DFT results

[rev-vdW-DF2] CHC(C)NH/CoSi2(110) with mixed Co/Si termination: shortest adsorbate-to-substrate C–Si bond distance = 1.85 Å, shortest adsorbate-to-substrate C–Co bond distance = 2.07 Å, shortest adsorbate-to-substrate N–Si bond distance = 1.83 Å, shortest adsorbate-to-substrate N–Co bond distance = 2.05 Å, maximum C–C bond distance in the adsorbate = 1.48 Å, C-H bond length of the adsorbed species = 1.10 Å
[rev-vdW-DF2] CHCHCHCHC adsorbed on Si-terminated HfSi(210) (axes b < c < a): shortest adsorbate-to-substrate C–Si bond distance = 1.89 Å, shortest adsorbate-to-substrate C–Hf bond distance = 2.14 Å, shortest adsorbate-to-substrate H–Hf bond distance = 2.33 Å, maximum C–C bond distance in the adsorbate = 1.45 Å, d_max(C-H) within the adsorbate = 1.12 Å
[rev-vdW-DF2] CH2/NbSi2(10-12) (Si-terminated, Si precoverage 11.7 nm⁻²), simulation cell of 1.53 nm² in the surface plane (remark: the layer has a lower arrangement that the search missed): shortest adsorbate-to-substrate C–Si bond distance = 1.90 Å, C-H bond length of the adsorbed species = 1.10 Å
[rev-vdW-DF2] HiPr-amd adsorbed on Ni/Si-terminated NiSi(010) (axes b < a < c), HiPr-amd: N,N'-diisopropylacetamidine: shortest adsorbate-to-substrate C–Si bond distance = 1.97 Å, shortest adsorbate-to-substrate N–Si bond distance = 1.76 Å, shortest adsorbate-to-substrate N–Ni bond distance = 2.07 Å, maximum C–C bond distance in the adsorbate = 1.53 Å, d_max(C-N) within the adsorbate = 1.56 Å
[rev-vdW-DF2] CH3 adsorbed on Si-terminated tetragonal MoSi2(112) precovered with 12.1 O per nm², 1.24 nm² cell (remark: the surface itself rearranges; the layer rearranges into a higher form than its reference, and a lower one may exist; the layer has a lower arrangement that the search missed; may include a further rebuilding of the surface): shortest adsorbate-to-substrate C–Si bond distance = 1.84 Å, C-H bond length of the adsorbed species = 1.10 Å